* aqueous cleavage of the Si-Si bond of SiH-Si across the dimer of a nine-atom cage cut from Si(100) and capped with H (a cluster model of silicon) by water, microsolvated by 3 additional waters, in pure water, direct adduct-free channel: LC-ωPBE-D3(BJ)/SMD//B3LYP-D4 (remark: this method missed its lab check) effective activation Gibbs energy at 25 °C (maximum rise above the lowest preceding minimum, reactants included) 105.9 kJ mol⁻¹, log10 of the per-bond transition state theory rate in s⁻¹ at 25 °C in pure H2O -5.8
* HF₂⁻-induced splitting of Si(CH₃)₂(NH₂)-NHSiH₃ (SiCN model cluster) at its Si–N bond under aqueous conditions, 3 extra explicit H2O, [etchant] = 1 M, associative pathway: PBE0-D3(BJ)/SMD//B3LYP-D4 (remark: this method missed its lab check; probably overstates the barrier, as another protonated group would leave first; ωB97M-V's Si-N barriers are far below those from measured etch rates) effective activation Gibbs energy at 25 °C (maximum rise above the lowest preceding minimum, reactants included) 69.6 kJ mol⁻¹, log10 of the per-bond transition state theory rate in s⁻¹ at 25 °C in 1 M etchant 0.6
* HF₂⁻-induced splitting of SiF₃-OSi(OH)F₂ (SiO₂ model cluster) at its Si–O bond under aqueous conditions, 3 extra explicit H2O, [etchant] = 1 M, associative pathway: ωB97M-V/C-PCM//B3LYP-D4 (remark: this method missed its lab check) effective activation Gibbs energy at 25 °C (maximum rise above the lowest preceding minimum, reactants included) 12.4 kJ mol⁻¹, log10 of the per-bond transition state theory rate in s⁻¹ at 25 °C in 1 M etchant 10.6
* F⁻-mediated splitting of Ge(SiH₃)(OH)₂-SiH₃ (SiGe model cluster) at its Ge–Si bond under aqueous conditions, with 3 extra explicit water molecules and 1 M etchant, via a direct route with no adduct, other than the lowest route identified: ωB97M-V/C-PCM//B3LYP-D4 (remark: this method missed its lab check; ωB97M-V's barriers for Ge and SiGe are far above those from measured etch rates) effective activation Gibbs energy at 25 °C (maximum rise above the lowest preceding minimum, reactants included) 113.2 kJ mol⁻¹
* splitting of the Ge–N bond of Ge(OH)₃-NH₂ (a molecular model of the oxidised surface of germanium nitride) on reaction with H₃PO₄ in water, 3 extra explicit H2O, [etchant] = 1 M, associative pathway: ωB97M-V/C-PCM//B3LYP-D4 (remark: this method missed its lab check) effective activation Gibbs energy at 25 °C (maximum rise above the lowest preceding minimum, reactants included) 37.3 kJ mol⁻¹, log10 of the per-bond transition state theory rate in s⁻¹ at 25 °C in 1 M etchant 6.3
* the aqueous cleavage of the Si-N bond of Si(OPO(OH)2)(OH)2-NHSiH3 (a cluster model of nitride in phosphoric acid) by OH⁻, 3 further explicit waters, etchant at 1 mol/L, associative path: r2SCAN-D4/SMD//B3LYP-D4 (remark: this method missed its lab check; ωB97M-V's Si-N barriers are far below those from measured etch rates) effective activation Gibbs energy at 25 °C (maximum rise above the lowest preceding minimum, reactants included) 58.6 kJ mol⁻¹, log10 of the per-bond transition state theory rate in s⁻¹ at 25 °C in 1 M etchant 2.5
* Si-N bond breaking by acid hydrolysis (H₃O⁺ in water, Si3N4 cluster model Si(NH₂)(OH)₂-NHSiH₃), 3 extra explicit H2O, [etchant] = 1 M, associative pathway: ωB97M-V/C-PCM//B3LYP-D4 (remark: this method missed its lab check; ωB97M-V's Si-N barriers are far below those from measured etch rates) effective activation Gibbs energy at 25 °C (maximum rise above the lowest preceding minimum, reactants included) 29.3 kJ mol⁻¹, log10 of the per-bond transition state theory rate in s⁻¹ at 25 °C in 1 M etchant 7.7
* cleavage of the Si-N bond in Si(NHSiH₃)(OH)₂-NHSiH₃ (a Si3N4 model cluster) by aqueous F⁻, 3 extra explicit H2O, [etchant] = 1 M, associative pathway: r2SCAN-D4/SMD//B3LYP-D4 (remark: this method missed its lab check; ωB97M-V's Si-N barriers are far below those from measured etch rates) effective activation Gibbs energy at 25 °C (maximum rise above the lowest preceding minimum, reactants included) 50.5 kJ mol⁻¹, log10 of the per-bond transition state theory rate in s⁻¹ at 25 °C in 1 M etchant 3.9
* aqueous-phase scission of the Si-C linkage by HF₂⁻ in the Si(OSiH₃)₂(OH)-CH₃ cluster representing an organosilicate low-κ dielectric, associative alternative to the lowest reaction path identified, at 1 M etchant with 3 more explicit waters: ωB97M-V/C-PCM//B3LYP-D4 (remark: this method missed its lab check) effective activation Gibbs energy at 25 °C (maximum rise above the lowest preceding minimum, reactants included) 168.3 kJ mol⁻¹
* the aqueous cleavage of the Zn-O bond of Zn(OH)(H2O)2-OZn(OH)(H2O)2 (a cluster model of an oxide of In, Ga, Zn or Sn, such as IGZO or ITO) by NH2OH (by its O), 3 further explicit waters, etchant at 1 mol/L, a path on which the metal first binds the new group: PBE0-D3(BJ)/SMD//B3LYP-D4 (remark: this method missed its lab check; the metal has fewer neighbors than in many solids, so may react far more easily than its film; the metal may hold too few waters; ωB97M-V's barriers on metals are below measured ones; forms with a further bridge, which can be much lower, were left out) ΔG‡ at 25 °C (maximum rise in G from the reactants or any prior on- or off-path minimum) 45.2 kJ mol⁻¹, log10 of the per-bond transition state theory rate in s⁻¹ at 25 °C in 1 M etchant 4.9
* neutral aqueous hydrolysis of SiH(SiH₃)₂–GeH₃ (a cluster mimicking SiGe) at the Si–Ge bond, microsolvated by 3 additional waters, in pure water, direct adduct-free channel: r2SCAN-D4/SMD//B3LYP-D4 (remark: this method missed its lab check; ωB97M-V's barriers for Ge and SiGe are far above those from measured etch rates) effective activation Gibbs energy at 25 °C (maximum rise above the lowest preceding minimum, reactants included) 130.3 kJ mol⁻¹, log10 of the per-bond transition state theory rate in s⁻¹ at 25 °C in pure H2O -10.0
* B–O bond scission by H₃PO₄(aq) in the B(OH)₂-OSi(OH)₃ cluster model of borosilicate glass, associative alternative to the lowest reaction path identified, at 1 M etchant with 3 more explicit waters: ωB97M-V/C-PCM//B3LYP-D4 (remark: this method missed its lab check) effective activation Gibbs energy at 25 °C (maximum rise above the lowest preceding minimum, reactants included) 48.2 kJ mol⁻¹
* oxidation of the Si–Si bond in the silicon cluster model SiH₂(OH)-Si(OH)₃ by HO₂⁻ in aqueous solution, microsolvated by 3 additional H2O, etchant at 1 M, multistep oxidative route, not the lowest identified: PBE0-D3(BJ)/SMD//B3LYP-D4 (remark: this method missed its lab check) effective activation Gibbs energy at 25 °C (maximum rise above the lowest preceding minimum, reactants included) 40.0 kJ mol⁻¹
* breaking of the Si-N bond of the SiN_x model cluster Si(NH₂)₂F-NHSiH₃ by the HF/H₃O⁺ pair in water, microsolvated by 3 additional H2O, c(preassociated etchant) = 1 mol/L, associative path: DLPNO-CCSD(T)/CBS//B3LYP-D4 plus ωB97M-V/SMD solvation (remark: this method missed its lab check; probably overstates the barrier, as another protonated group would leave first; ωB97M-V's Si-N barriers are far below those from measured etch rates) effective activation Gibbs energy at 25 °C (maximum rise above the lowest preceding minimum, reactants included) 30.2 kJ mol⁻¹, log10 of the reaction rate per bond in 1/s from the Eyring equation at 25 °C with the preassociated etchant complex at 1 M 7.5
* cleavage of the Si–O bond by HF in water for the Si(OH)₃-OSi(OSiH₃)₃ cluster model of SiO₂, associative alternative to the lowest reaction path identified, at 1 M etchant with 3 more explicit waters: ωB97M-V/C-PCM//B3LYP-D4 (remark: this method missed its lab check) effective activation Gibbs energy at 25 °C (maximum rise above the lowest preceding minimum, reactants included) 66.3 kJ mol⁻¹
* OH⁻-induced splitting of Ga(OH)₂(H₂O)-PH₂ (GaP model cluster) at its Ga–P bond under aqueous conditions, no further explicit waters, etchant at 1 mol/L, hydrolysis: LC-ωPBE-D3(BJ)/SMD//B3LYP-D4 (remark: this method missed its lab check; the metal has fewer neighbors than in many solids, so may react far more easily than its film; the metal may hold too few waters; with so few waters the separated reactants lie too high, so the etchant seems too reactive; ωB97M-V's barriers on metals are below measured ones) effective activation Gibbs energy at 25 °C (maximum rise above the lowest preceding minimum, reactants included) 100.9 kJ mol⁻¹, log10 of the per-bond transition state theory rate in s⁻¹ at 25 °C in 1 M etchant -4.9
* hydrolytic cleavage of the silicon–carbon bond of the SiCN model compound Si(NH₂)₃-CH₂SiH₃ by H₃O⁺ in aqueous acid, 3 extra explicit H2O, [etchant] = 1 M, associative pathway: LC-ωPBE-D3(BJ)/SMD//B3LYP-D4 (remark: this method missed its lab check; probably overstates the barrier, as another protonated group would leave first) effective activation Gibbs energy at 25 °C (maximum rise above the lowest preceding minimum, reactants included) 146.9 kJ mol⁻¹, log10 of the per-bond transition state theory rate in s⁻¹ at 25 °C in 1 M etchant -12.9
* aqueous cleavage of the In-O bond of In(OH)2(H2O)-OSn(OH)3 (a cluster model of an oxide of In, Ga, Zn or Sn, such as IGZO or ITO) by H3PO4, 3 extra explicit H2O, [etchant] = 1 M, incoming ligand coordinates to the metal first: ωB97M-V/SMD//B3LYP-D4 (remark: this method missed its lab check; the metal has fewer neighbors than in many solids, so may react far more easily than its film; the metal may hold too few waters; ωB97M-V's barriers on metals are below measured ones; forms with a further bridge, which can be much lower, were left out) effective activation Gibbs energy at 25 °C (maximum rise above the lowest preceding minimum, reactants included) 42.9 kJ mol⁻¹, log10 of the per-bond transition state theory rate in s⁻¹ at 25 °C in 1 M etchant 5.3
* OH⁻-induced splitting of SiH(OH)₂-GeH₃ (SiGe model cluster) at its Si–Ge bond under aqueous conditions, 3 extra explicit H2O, [etchant] = 1 M, associative pathway: PBE0-D3(BJ)/SMD//B3LYP-D4 (remark: this method missed its lab check; ωB97M-V's barriers for Ge and SiGe are far above those from measured etch rates) effective activation Gibbs energy at 25 °C (maximum rise above the lowest preceding minimum, reactants included) 50.9 kJ mol⁻¹, log10 of the per-bond transition state theory rate in s⁻¹ at 25 °C in 1 M etchant 3.9
* the aqueous cleavage of the Si-Cl bond of SiCl3-Cl by water, 3 further explicit waters, in pure water, associative path: r2SCAN-D4/SMD//B3LYP-D4 (remark: this method missed its lab check) effective activation Gibbs energy at 25 °C (maximum rise above the lowest preceding minimum, reactants included) 49.5 kJ mol⁻¹, log10 of the per-bond transition state theory rate in s⁻¹ at 25 °C in pure H2O 4.1
* aqueous cleavage of the Si-O bond of Si(OH)2-O in the ring Si(OH)2O(Si(OH)2O)3 (a cluster model of SiO2) by HF, associative alternative to the lowest reaction path identified, at 1 M etchant with 3 more explicit waters: ωB97M-V/C-PCM//B3LYP-D4 (remark: this method missed its lab check) effective activation Gibbs energy at 25 °C (maximum rise above the lowest preceding minimum, reactants included) 66.2 kJ mol⁻¹
* F⁻-mediated splitting of Sc(OH)F(H₂O)-OSc(OH)₂(H₂O) (Sc₂O₃ model cluster) at its Sc–O bond under aqueous conditions, 3 extra explicit H2O, [etchant] = 1 M, incoming ligand coordinates to the metal first: PBE0-D3(BJ)/SMD//B3LYP-D4 (remark: this method missed its lab check; the metal has fewer neighbors than in many solids, so may react far more easily than its film; the metal may hold too few waters; ωB97M-V's barriers on metals are below measured ones; forms with a further bridge, which can be much lower, were left out) effective activation Gibbs energy at 25 °C (maximum rise above the lowest preceding minimum, reactants included) 45.3 kJ mol⁻¹, log10 of the per-bond transition state theory rate in s⁻¹ at 25 °C in 1 M etchant 4.9
* the aqueous oxidation of the Si-H bond of Si(OSiH3)3-H (a cluster model of silicon's native oxide) by peracetic acid, 3 further explicit waters, etchant at 1 mol/L, multistep oxidation: r2SCAN-D4/SMD//B3LYP-D4 (remark: this method missed its lab check) effective activation Gibbs energy at 25 °C (maximum rise above the lowest preceding minimum, reactants included) 62.4 kJ mol⁻¹, log10 of the per-bond transition state theory rate in s⁻¹ at 25 °C in 1 M etchant 1.9
* the aqueous cleavage of the Si-H bond of SiH2(GeH3)-H (a cluster model of SiGe) by water, 3 further explicit waters, in pure water, direct path with no adduct: ωB97M-V/SMD//B3LYP-D4 (remark: this method missed its lab check) effective activation Gibbs energy at 25 °C (maximum rise above the lowest preceding minimum, reactants included) 130.4 kJ mol⁻¹, log10 of the per-bond transition state theory rate in s⁻¹ at 25 °C in pure H2O -10.1